Computed values

Sc₃Al₂N₅ (C2/m) by RPBE -> atomic volume 10.6 Å³ per atom